Task: estimate the r2SCAN+SOC result for a neutral hafnium monovacancy (VHf) (site 2 of 2) in Hf3Rh2NiInAl2 (Cm, #8) (relative to the pure elements, supercell of 27 atoms) (remark: doubtful: it includes the strain energy of another functional's geometry).
Answer: defect formation energy 3.49 eV

Task: estimate the MACE-MPA-0 (machine-learned potential) result for a neutral Pd vacancy (site 4 of 7) in Pd13Ni2 (P-1) (30-atom cell, Ni-rich).
Answer: defect formation energy 1.27 eV

Q: What does LDA give for a neutral interstitial hydrogen atom (H_i) in Ca2SnS4 (Pbam, #55) (relative to the pure elements, supercell of 28 atoms) (remark: doubtful: it includes the strain energy of another functional's geometry)?
A: The defect formation energy is 0.18 eV.

Task: estimate the LDA result for a neutral Nb-on-Ta antisite (site 2 of 2) in Ta2NbV2N5 (P3m1) (40-atom cell, from the pure elements) (remark: doubtful: it includes the strain energy of another functional's geometry).
Answer: defect formation energy 0.09 eV

Q: What does r2SCAN give for a neutral Pd vacancy in PdNi3B2 (Fmm2) (36-atom cell, from the pure elements)?
A: The defect formation energy is 0.96 eV.

Task: estimate the r2SCAN+D3(BJ) result for a neutral rubidium monovacancy (VRb) in CsRbK2OI2 (I4mm, #107) (relative to the pure elements, supercell of 35 atoms).
Answer: defect formation energy 2.32 eV

Task: estimate the PET-OMat-S (machine-learned potential) result for a neutral palladium monovacancy (VPd) in a sheet of Pt3PdSe8 (relative to the pure elements, supercell of 48 atoms).
Answer: defect formation energy 2.87 eV

Q: What does r2SCAN give for a neutral silicon monovacancy (VSi) in Sc4SiTe3 (P2/c, #13) (relative to the pure elements, supercell of 32 atoms)?
A: The defect formation energy is 3.33 eV.

Task: estimate the PBEsol result for a neutral iron monovacancy (VFe) in LiFePb2O6 (R3, #146) (relative to the pure elements, supercell of 40 atoms).
Answer: defect formation energy 5.49 eV

Q: What does r2SCAN-L give for a neutral magnesium monovacancy (VMg) in MgYScAl (F-43m, #216) (relative to the pure elements, supercell of 32 atoms) (remark: doubtful: it includes the strain energy of another functional's geometry)?
A: The defect formation energy is 0.86 eV.

Q: What does MACE-MPA-0 (machine-learned potential) give for a neutral carbon monovacancy (VC) in RbLaSiC4N8 (I-4, #82) (relative to the pure elements, supercell of 30 atoms)?
A: The defect formation energy is 2.11 eV.

Task: estimate the PBEsol result for a neutral copper monovacancy (VCu) (site 2 of 5) in NiCu15 (P-6m2, #187) (Cu-rich limit, 48-atom supercell).
Answer: defect formation energy 1.27 eV

Q: What does PET-OMat-S (machine-learned potential) give for a neutral Se-on-S antisite (site 5 of 5) in HfSn3S5Se3 (Pm) (36-atom cell, from the pure elements) (remark: doubtful: it includes the strain energy of another functional's geometry)?
A: The defect formation energy is 0.15 eV.

Task: estimate the PET-MAD-S 1.6 (machine-learned potential) result for a neutral gallium monovacancy (VGa) (site 1 of 2) in In3Ga2Al2As7 (P1, #1) (relative to the pure elements, supercell of 28 atoms).
Answer: defect formation energy 3.81 eV

Q: What does PBEsol give for a neutral tellurium interstitial (Te_i) in Y8GeP3Te4 (R-3m, #166) (relative to the pure elements, supercell of 32 atoms)?
A: The defect formation energy is 2.83 eV.

Task: estimate the rVV10 result for neutral aluminum on the scandium site (AlSc) in MgSc2Al9 (P4/mmm, #123) (relative to the pure elements, supercell of 48 atoms) (remark: doubtful: it includes the strain energy of another functional's geometry).
Answer: defect formation energy 2.11 eV

Q: What does r2SCAN give for neutral yttrium on the zinc site (YZn) in Y8IrZn2 (P-1, #2) (relative to the pure elements, supercell of 33 atoms)?
A: The defect formation energy is 1.91 eV.

Q: What does HSE06 give for a neutral titanium monovacancy (VTi) (4-fold site) in Ti4GaC2 (Cmcm, #63) (relative to the pure elements, supercell of 42 atoms) (remark: doubtful: it includes the strain energy of another functional's geometry)?
A: The defect formation energy is 6.75 eV.

Task: estimate the SCAN+rVV10 result for a neutral scandium monovacancy (VSc) (site 1 of 2) in ordered Sc0.5Al0.5N (R3m, #160) (relative to the pure elements, supercell of 32 atoms) (remark: doubtful: it includes the strain energy of another functional's geometry).
Answer: defect formation energy 9.16 eV

Q: What does r2SCAN give for a neutral Co-on-Si antisite (next to 5 Co, 2 Fe and 6 Si) in FeCo3Si4 (R3) (32-atom cell, from the pure elements)?
A: The defect formation energy is 1.19 eV.

Q: What does SevenNet-0 (machine-learned potential) give for neutral yttrium on the platinum site (YPt) (next to 4 Cu, 5 Pt and 3 Y) in Y2Pt5Cu5 (Pmmm, #47) (relative to the pure elements, supercell of 24 atoms)?
A: The defect formation energy is 0.34 eV.

Q: What does PBEsol give for neutral gallium on the manganese site (GaMn) in Cu2MnGaSe4 (I-42m, #121) (relative to the pure elements, supercell of 32 atoms)?
A: The defect formation energy is -0.84 eV.

Q: What does r2SCAN give for neutral arsenic on the palladium site (AsPd) in Ba2Pd6GeAs (R-3m, #166) (relative to the pure elements, supercell of 30 atoms)?
A: The defect formation energy is 0.54 eV.

Task: estimate the r2SCAN+rVV10 result for a neutral oxygen monovacancy (VO) (site 3 of 3) in Sc6O5 (C2/m, #12) (O-rich limit, 33-atom supercell).
Answer: defect formation energy 6.37 eV

Task: estimate the HSE06 result for neutral aluminum on the arsenic site (AlAs) (site 3 of 4) in In6AlP3As4 (Cm, #8) (relative to the pure elements, supercell of 42 atoms) (remark: doubtful: it includes the strain energy of another functional's geometry).
Answer: defect formation energy 0.77 eV

Task: estimate the PBEsol result for a neutral Al vacancy (next to 4 As) in Al6As5Sb (C222) (24-atom cell, from the pure elements).
Answer: defect formation energy 3.73 eV

Q: What does HSE06 give for neutral indium on the aluminum site (InAl) in In2Ga3AlAs6 (Pmm2, #25) (relative to the pure elements, supercell of 48 atoms)?
A: The defect formation energy is 0.60 eV.

Task: estimate the r2SCAN+rVV10 result for a neutral Si vacancy (next to 2 Ge and 2 Si) in GeSi3 (Pmmn) (32-atom cell, Si-rich).
Answer: defect formation energy 3.58 eV

Task: estimate the HSE06 result for a neutral cesium monovacancy (VCs) in Cs2NbSBr5 (I4mm, #107) (relative to the pure elements, supercell of 36 atoms) (remark: doubtful: it includes the strain energy of another functional's geometry).
Answer: defect formation energy 5.34 eV

Q: What does MACE-MPA-0 (machine-learned potential) give for neutral titanium on the zinc site (TiZn) (next to 3 Ti and 8 Zn) in TiZn6 (R-3m, #166) (Zn-rich limit, 28-atom supercell)?
A: The defect formation energy is 1.28 eV.

Q: What does PBEsol give for a neutral oxygen monovacancy (VO) in Ba2LaFeO6 (Fm-3m, #225) (relative to the pure elements, supercell of 30 atoms) (remark: not the ground state)?
A: The defect formation energy is 2.11 eV.

Q: What does optB88-vdW give for neutral tellurium on the titanium site (TeTi) in ordered Zr0.5Ti0.5Te2 (P2/m, #10) (relative to the pure elements, supercell of 24 atoms) (remark: doubtful: it includes the strain energy of another functional's geometry)?
A: The defect formation energy is 3.13 eV.